Compound, Space group, Case, Theory, Remark, Result, experiment
Ga₅InN₃As₃, "Pmm2, #25", -, MS1, -, average DOS within approximately ±0.4 eV of the Fermi level 0.043 states/eV per atom, -
Fe₂TaB₄, "Immm, #71", -, DFT-PBEsol, -, volume per atom 8.4 Å³/atom, -
B₅AlN₄P₂, "R3, #146", (0001) plane strained biaxially by +1%, hybrid DFT (HSE06), -, electron effective mass m* 0.72 m_0, -
wurtzite zinc monosulfide, -, -, QSGW, -, calculated minimum direct band gap 4.369 eV, "band gap = 3.91 eV (2H, 2 K, gap at Gamma)"
NbMoSe4, Amm2, -, GAM, -, average DOS within approximately ±0.4 eV of the Fermi level 0.419 states/eV per atom, -
Hf₁₂Te₃S, "P1, #1", (001) plane strained biaxially by +2.4%, CHGNet 0.3.0 (machine-learned potential), -, strain energy 9.857 meV/atom; mean in-plane stress σ_∥ (positive = tensile) 3.021 GPa, -
RuBi6O12, R-3, -, PBEsol+DMFT, -, largest persistent d-electron local moment in the paramagnet 1.460 μB; max. d-shell μ_inst 2.144 μB; quasiparticle mass renormalisation 2.225, -
Sn₂Ge₅Te₇, "R-3m, #166", -, DFT (LDA), doubtful: it includes the strain energy of another functional's geometry, formation energy -0.15 eV atom⁻¹, -